DFT results

optB88-vdW//rev-vdW-DF2 run on surface step RuO(OH)* + H* ⟶ RuO* + H₂O* on RuAl(100) terminated by Al (remark: the same calculation in rev-vdW-DF2 missed its lab check; a lower path, on which other bonds change too, may exist; only an estimate, as no saddle converged) finished: energy barrier measured from the isolated adsorbed reactants = 1.24 eV
r²SCAN run on Si (silicon) (Fd3̄m), Mo on an interstitial site at the Shockley partial with a 30° angle between Burgers vector and dislocation line, Burgers vector 1/6⟨112⟩, line along ⟨110⟩, glide plane (111), core structure: glide set, with its core atoms paired along the line, one defect per 15.4 Å of line finished: nearest-neighbour distance of Mo in the bulk, charge state 0 = 2.44 Å, q_Löwdin(Mo), bulk, defect charge 0 = 0.10 e, V_rel in bulk (charge state 0) = 3.0 Å^3
HSE06 (relaxed in HSE06) + transition-state theory with r2SCAN prefactors run on V_O in a-In-Ga-Zn-O (In:Ga:Zn = 2:3:1), realization no. 4 of the 174-atom cell (remark: a learned potential made the glass; not checked against measurements; corrected for the glass's own relaxation) finished: log10 of the effective defect diffusivity in cm²/s at 100 °C, Fermi level at the conduction band minimum, including trapping at charge 0 = -17.0, log10 of the effective defect diffusivity in cm²/s at 200 °C, Fermi level at the conduction band minimum, including trapping at charge 0 = -13.6, log10 of the effective defect diffusivity in cm²/s at 300 °C, Fermi level at the conduction band minimum, including trapping at charge 0 = -11.3, log10 of the effective defect diffusivity in cm²/s at 400 °C, Fermi level at the conduction band minimum, including trapping at charge 0 = -9.7
RPBE//r2SCAN+rVV10 run on initially unpassivated molybdenum (100) surface with sulfur adsorbed to an areal density of 7.6 atoms/nm², removal of one surface atom as Mo(g), surface unit cell of 0.79 nm² (remark: not checked against measurements; an upper bound; r2SCAN+rVV10's magnetism here may be an artefact) finished: lowest removal energy found among the sites, with any ligands supplied by the surface = 5.48 eV
optB88-vdW//r2SCAN+rVV10 run on amorphous TiO2 with 4.1 OH per nm², tricarbonyl(trimethylenemethane)ruthenium adsorbed on a full inhibitor layer of acetic acid (bound by AcOH + OH* → C2H3O2* + H2O; 4.1 per nm²), 1.46 nm² cell (remark: not checked against measurements; one patch of a glass that a learned potential made) finished: adsorption energy for molecular (undissociated) adsorption, negative if favourable = -0.98 eV
RPBE on r2SCAN+rVV10 geometries run on one Ru atom on free-standing monolayer 1H-WSe2 with one W vacancy (remark: the same calculation in r2SCAN+rVV10 missed its lab check) finished: binding energy at the most stable site, relative to the free atom (positive = bound) = 9.14 eV, most favorable site energy, adatom on the perfect sheet as reference = -7.54 eV
LDA run on cubic rocksalt (B1) Al₀.₇₅Sc₀.₂₅N doped with silicon on 6.25% of the cation sites, charge-balanced by vacancies on 2.08% of the cation sites, zero stress, one Al₃₂Sc₁₂Si₃N₄₈ special quasirandom structure (SQS) (remark: the same calculation in r2SCAN+rVV10 missed its lab check) finished: total energy relative to the wurtzite structure = 73.8 meV per formula unit
RPBE//r2SCAN+rVV10 run on In₂O₃(111) (bixbyite, Ia-3, fluorinated surface, 3.4 F/nm²), reaction InCl* + F* + HCl(g) → InCl2* + HF(g) at a top In atom (originally bonded to 3 O and 3 F), surface unit cell of 1.78 nm² (remark: not checked against measurements; a state may be metastable) finished: ΔE of ligand uptake = -0.11 eV
r2SCAN ΔSCF on r2SCAN+rVV10 geometries run on HfO₂(1̄11) (monoclinic, hydroxylated, 2.3 terminal OH nm⁻² + 2.3 bridging OH nm⁻²), C atom (in C3H8HfN; bonded to 3 H and N) of the adsorbed product of the step O-H* + (O)2Hf(NEtMe)2* → (O)3Hf(NEtMe)* + HNEtMe (earlier: Hf(NEtMe)4 binds at O-H and loses NEtMe as HNEtMe, then the grafted group loses NEtMe as HNEtMe to another O-H), 0.76 nm⁻² coverage (remark: not checked against measurements; the product may have lower forms) finished: ΔBE(C 1s) relative to C bonded to 3 H and 1 N in Hf(NEtMe)4(g) = 0.05 eV, initial-state component of the C 1s XPS chemical shift relative to carbon bonded to 3 H and N in gaseous tetrakis(ethylmethylamido)hafnium = 0.56 eV, ΔBE_final-state(C 1s) relative to C bonded to 3 H and N in TEMAHf(g) = -0.51 eV
r2SCAN+rVV10//rev-vdW-DF2 run on reaction 7 AlH3(N(CH3)3)(g) + Ti(CH3)Cl3(g) → Al3Ti(s) + AlH2(CH3)(g) + 3 AlH2Cl(g) + 7 N(CH3)3(g) + 13/2 H2(g) (remark: this method missed its lab check, putting depositions too far uphill) finished: electronic energy change of the reaction, ΔE = 3.07 eV, free energy change of the reaction at 200 °C, 1 bar of each gas = -3.41 eV, free energy change of the reaction at 300 °C, 1 bar of each gas = -4.64 eV, free energy change of the reaction at 400 °C, 1 bar of each gas = -5.87 eV
PBE0-D3(BJ) on r2SCAN+rVV10 geometries run on organosilicate glass (SiCOH) with CH2 as a quarter of its bridges (modelled as Si32C16O48H32), one NH3 molecule, at one cell's lowest site, centred 2.53 Å from the nearest atom of the undisturbed glass, closest contact H to O 2.44 Å (remark: not checked against measurements; the glass is a bond-switching model) finished: E(host + dissolved gas) − E(host) − E(free gas) = -0.50 eV
RPBE//r2SCAN+rVV10 run on crystalline NiCl₂ (R-3m), etch reaction NiCl2(s) + 2 N2H4(g) → NiCl2(N2H4)2(g) (remark: only r2SCAN+rVV10 has a lab check's verdict; another spin state is close in energy) finished: energy change of the overall reaction per etched atom = -1.18 eV
RPBE//rev-vdW-DF2 run on surface reaction CH₂C_ads → CH₂_ads + C_ads at the Hf/N-terminated (100) surface of HfN (remark: the program warned about an electronic state; the barrier may be too low, as DFT didn't follow the whole path) finished: activation barrier relative to the adsorbed reactant = 1.64 eV
r2SCAN+rVV10 run on hexafluorobutadiene adsorbed on bare Ir(111), not dissociated, surface concentration 0.98E14 cm-2 finished: min. d(C–Ir), adsorbate C to surface Ir = 2.07 Å, maximum adsorption-induced C–C bond length change = 0.197 Å, maximum change in C–F bond length upon adsorption = 0.085 Å
r²SCAN run on polar orthorhombic (Pca2_1) HfO₂, La on 12.5% of cation sites, Ti on 6.25% of cation sites, compensating O vacancies on 3.12% of O sites, no applied stress, random alloy modelled by one Hf₂₆La₄Ti₂O₆₂ SQS, single-domain, axis convention: 1 the longest axis, 3 parallel to P on the fluorite-referenced branch (remark: not checked against measurements; the polar phase is strongly distorted) finished: stress-form piezoelectric constant (e31) = -1.18 C m⁻², stress-form piezoelectric constant (e32) = -0.59 C m⁻², stress-form piezoelectric constant (e15) = -0.32 C m⁻², stress-form piezoelectric constant (e24) = 0.43 C m⁻²
r²SCAN run on C (Fd-3m), interstitial vanadium (V, which isn't a vacancy), in the lowest form on its migration path (remark: a rival form or path lies close; this method missed its lab check) finished: relaxation volume ΔV_rel of the 0 charge state = 19.1 Å^3
ωB97M-V/SMD//B3LYP-D4 run on second transition state in the aqueous oxidation of the Si-Si bond of Si(OH)-Si at a corner of a ten-atom cage cut from silicon and capped with H, as on a (111) face (a cluster model of silicon) by peracetic acid, 3 further explicit waters, etchant at 1 mol/L, multistep oxidation; at this point: Si-O forms, Si-Si breaks and O-O breaks finished: Si-Si Wiberg bond order (bond to the leaving group) = 0.77, central Si atomic charge (IAO) = 0.80 e, net atomic charge of the leaving Si from IAO population analysis = 0.17 e
r²SCAN run on beta-silicon nitride, Ge on the Si site complexed with a N monovacancy, N site type: 3 × Si at mean 1.73 Å, spin polarization 1 μB at q = 0 and 0 μB at q = -1, metastable minimum used for q = -1 (remark: this method missed its lab check) finished: (0/-) thermodynamic transition level above the valence band edge = 2.43 eV, (0/-) thermodynamic transition level below the conduction band edge = 2.56 eV
rev-vdW-DF2//r2SCAN+rVV10 run on (110)-oriented germanium in which every top surface atom carries one H atom, etch step (*Ge)(*GeH)2GeH + HCl(g) → (*Ge)(*GeH)GeHCl + *GeH2 (HCl breaking the Ge-Ge chain bond), 1.36 nm² supercell (remark: not checked against measurements) finished: initial-state adsorption energy Ead (negative for binding) = -0.15 eV, relative energy of the product (separated reactants = 0) = 0.42 eV
PBEsol run on B2 nickel monoaluminide (Pm3̄m), vanadium on the Al site (remark: not checked against measurements) finished: principal value of the isotropic elastic dipole tensor, P (positive = expansive) = 0.7 eV
r²SCAN run on alpha-quartz silicon dioxide, C on the Si site complexed with a Li interstitial defect, q = -1 finished: QTAIM charge of a single O atom 4.0 Å away from the defect centre = -1.63 e, QTAIM charge of a single O atom 4.2 Å away from the defect centre = -1.63 e, QTAIM charge of a single Si atom 4.2 Å away from the defect centre = 3.23 e, QTAIM charge of a single O atom 4.4 Å away from the defect centre = -1.62 e, QTAIM charge of a single O atom 4.6 Å away from the defect centre = -1.62 e, QTAIM charge of a single Si atom 4.7 Å away from the defect centre = 3.23 e
r2SCAN + T-matrix and Boltzmann transport run on 4H-SiC (P63mc), interstitial O, 4H polytype, neutral, 1e20 defects/cm³ (remark: this method missed its lab check; rough, as an atom is too loosely held to be harmonic; its structure depends on the supercell's size) finished: κ_lat perpendicular to c at 300 K = 285 W/m-K, lattice thermal conductivity along the c axis at 300 K = 241 W/m-K
rev-vdW-DF2//r2SCAN+rVV10 run on O-precovered Ru(0001) (θ_O = 0.25 ML, hcp hollows, 2×2) with F adsorbed at 7.9 atoms/nm², removal of one surface atom as RuF(g), surface unit cell of 1.01 nm² (remark: not checked against measurements; an upper bound) finished: lowest removal energy found among the sites, with any ligands supplied by the surface = 7.16 eV
PBE0-D3(BJ) run on gas-phase reaction MoO2H2 → MoO2H + H (remark: not checked against measurements) finished: bond strength as the dissociation enthalpy at T = 298 K = 286.8 kJ/mol, reaction entropy ΔSr (298 K, 1 bar) = 123 J/(mol K)
PBEsol run on Al₃V (vanadium trialuminide) (I4/mmm), atomic site-swapping disorder, DO22 structure, LRO = 0.75, vs. 1 when fully ordered and 0 for random site occupancy finished: ρ = 3.74 g/cm^3, volume dilatation referred to a perfect lattice of as many sites (uncertain by no less than 0.5 percentage points) = 1.5 %
PBEsol + Landauer transport run on interstitial N at the Σ3 (112)[1-10] symmetric tilt grain boundary in L12 Al3Sc, 1.22 solute atoms per nm² (remark: the same calculation in r2SCAN missed its lab check on pure metals' clean boundaries; may not be converged) finished: ΔRA relative to the clean boundary = 0.19 fΩ m², resistance–area product (RA) = 1.93 fΩ m², electron reflection coefficient R (mean) = 52.1 %, ballistic Landauer conductance per unit area = 0.2703 ×10¹⁵ S/m²
r²SCAN run on La adatom on ThSi₂-structured LaSi₂(101) with Si termination, ideal truncation of the bulk crystal (remark: not checked against measurements; its lowest form is Si vacancy plus Si adatom plus La adatom; a lower path may exist; a lower form of the defect may exist; another, rearranged cut of this plane is lower; this ideal face wouldn't be stable in equilibrium) finished: Vineyard frequency prefactor, hop along [010] = 15 THz, modulus of the imaginary normal-mode frequency at the saddle-point configuration, jump along [010] = 1.5 THz
ωB97M-V/C-PCM//B3LYP-D4 run on Si–Br bond cleavage by F⁻ in SiH(SiH₃)₂–Br (a cluster model of halogen-etched silicon) in aqueous solution, 3 additional explicit water molecules, 1 M etchant, associative mechanism (remark: this method missed its lab check; no saddle was found, so a constrained structure stands in for it) finished: Gibbs free energy of the first transition state (Si-F bond formation) relative to the separated reactants at 25 °C = 38.5 kJ/mol, relative free energy of TS2 at 25 °C (Si-Br cleavage, separated reactants taken as zero) = -32.5 kJ/mol
harmonic transition-state theory on RPBE//rev-vdW-DF2 run on reaction Ru(CH3NC(CH3)NCH2)(Me-amd)* → Ru(Me-amd)* + CH3NC(CH3)NCH2* on Ru/Si-terminated CsCl-type RuSi(110), Me-amd: N,N'-dimethylacetamidinate (remark: no saddle, and the path may rise further) finished: lg(k_fwd/s⁻¹) at 200 °C = 3.1, lg(k_fwd/s⁻¹) at 300 °C = 4.7, lg(k_fwd/s⁻¹) at 400 °C = 5.8, log10 kb (s⁻¹ per site, unit coverages) at 300 °C = 2.2
PBE0-D3(BJ)//ωB97X-D3(BJ) run on gas-phase dissociation ReO2(OMe) → ReO(OMe) + O (remark: not checked against measurements) finished: bond dissociation energy at 0 K = 6.83 eV
r2SCAN+rVV10 run on β-phase ZrF₄(100), reaction Zr* + F* + Hacac(g) → Zr(acac)* + HF(g) at a top Zr atom (originally bonded to 6 F), surface unit cell of 1.54 nm² (remark: not checked against measurements) finished: ΔE of ligand uptake = -1.09 eV
rev-vdW-DF2//r2SCAN+rVV10 run on HfF4(100), reaction Hf* + F* + HCOOH(g) → Hf(HCOO)* + HF(g) at a top Hf atom (originally bonded to 6 F), 1.52 nm² cell (remark: not checked against measurements) finished: ΔE of ligand uptake = -0.31 eV